## ScYLi2SeS3 (Pm)
r²SCAN results
⟨ε_∞⟩: 5.949
orientationally averaged refractive index in the long-wavelength limit: 2.439

## ScK2SbTe2S2 (P2/m)
GGA-PBEsol results
remark: doubtful
⟨ε_∞⟩: 8.971
orientationally averaged refractive index in the long-wavelength limit: 2.995

## Mg4S5O3 (R3)
r²SCAN results
⟨ε_∞⟩: 4.920
orientationally averaged refractive index in the long-wavelength limit: 2.218
n_e − n_o: 0.145

## Na3In3SeS5 (P31m)
r²SCAN results
⟨ε_∞⟩: 5.542
orientationally averaged refractive index in the long-wavelength limit: 2.354
n_e − n_o: -0.330

## NaLuPoTe (R-3m), 2 + 2 superlattice
r²SCAN results
⟨ε_∞⟩: 7.138
orientationally averaged refractive index in the long-wavelength limit: 2.672

## Zn3BeSTe3 (R3m)
GGA-PBEsol results
remark: doubtful
⟨ε_∞⟩: 8.123
orientationally averaged refractive index in the long-wavelength limit: 2.850

## thortveitite-type Y2Si2O7
r2SCAN+D3(BJ)-ATM results
⟨ε_∞⟩: 3.060
orientationally averaged refractive index in the long-wavelength limit: 1.749
experimental value: Y2Si2O7 (phase not stated): refractive index = 1.744 (at 589 nm, greatest principal value)

## HgCdS2 (C2)
r²SCAN results
remark: doubtful
⟨ε_∞⟩: 7.733
orientationally averaged refractive index in the long-wavelength limit: 2.781

## Au2RbCs3P2 (Pm)
GGA-PBEsol results
remark: doubtful
⟨ε_∞⟩: 7.375
orientationally averaged refractive index in the long-wavelength limit: 2.716

## Sn2SSeTe2 (C2)
GGA-PBEsol results
remark: doubtful
⟨ε_∞⟩: 20.78
orientationally averaged refractive index in the long-wavelength limit: 4.559

## Al2CaTe4 (P4/nbm), (001) in-plane biaxial strain of +0.5%
GGA-PBEsol results
remark: doubtful
⟨ε_∞⟩: 8.695
orientationally averaged refractive index in the long-wavelength limit: 2.949

## CsKRbBiF6 (R3)
r²SCAN results
⟨ε_∞⟩: 2.224
orientationally averaged refractive index in the long-wavelength limit: 1.491
n_e − n_o: -0.015

## In2S3 (Imm2)
GGA-PBEsol results
remark: doubtful
⟨ε_∞⟩: 6.551
orientationally averaged refractive index in the long-wavelength limit: 2.560
experimental value: In2S3 (β, I41/amd): electronic permittivity = 6.5 (300 K, n-type); In2S3 (γ, P-3m1): refractive index = 3.06 (300 K, As-doped)

## FrICl2 (R-3m)
r²SCAN results
⟨ε_∞⟩: 3.246
orientationally averaged refractive index in the long-wavelength limit: 1.802
n_e − n_o: 0.448

## NaO2Cl (C2/c)
GAM results
⟨ε_∞⟩: 2.579
orientationally averaged refractive index in the long-wavelength limit: 1.606

## BaZnCdO3 (Imm2)
GGA-PBEsol results
remark: doubtful
⟨ε_∞⟩: 5.246
orientationally averaged refractive index in the long-wavelength limit: 2.290

## Zn4Li4AsP3 (Cm)
GGA-PBEsol results
remark: doubtful
⟨ε_∞⟩: 12.02
orientationally averaged refractive index in the long-wavelength limit: 3.466

## RbIBr2 (R-3m)
DFT-LDA results
⟨ε_∞⟩: 3.859
orientationally averaged refractive index in the long-wavelength limit: 1.964
n_e − n_o: 0.637

## InNaCs2Br6 (Fm-3m)
GGA-PBEsol results
⟨ε_∞⟩: 3.422
orientationally averaged refractive index in the long-wavelength limit: 1.850
n_e − n_o: 0.000

## InAl3P3Sb (Pmm2)
GGA-PBEsol results
remark: doubtful
⟨ε_∞⟩: 10.01
orientationally averaged refractive index in the long-wavelength limit: 3.163

## BaSrMoWO8 (I-4m2)
r²SCAN results
⟨ε_∞⟩: 2.963
orientationally averaged refractive index in the long-wavelength limit: 1.721
n_e − n_o: 0.096

## BaAl2SiSe6 (P1)
GGA-PBEsol results
⟨ε_∞⟩: 6.532
orientationally averaged refractive index in the long-wavelength limit: 2.556

## GaCuSTe (I212121)
r²SCAN results
remark: doubtful
⟨ε_∞⟩: 9.776
orientation-averaged phonon thermal conductivity at 300 K: 5.466 W m-1 K-1
Tr(κ_L)/3 at 300 K with zero isotopic mass variance: 5.525 W m-1 K-1
orientationally averaged refractive index in the long-wavelength limit: 3.127

## zinc-blende CdTe, uniaxial [110] strain of +1.5%
GGA-PBEsol results
remark: doubtful
⟨ε_∞⟩: 9.096
orientation-averaged phonon thermal conductivity at 300 K: 6.499 W m-1 K-1
Tr(κ_L)/3 at 300 K with zero isotopic mass variance: 6.647 W m-1 K-1
orientationally averaged refractive index in the long-wavelength limit: 3.016
experimental value: unstrained CdTe (F-43m): thermal conductivity = 0.06 W/(cm K) (298 K, approximate value), refractive index = 2.7 (at 3000 nm); unstrained CdTe (cubic, F-43m): electronic permittivity = 7.2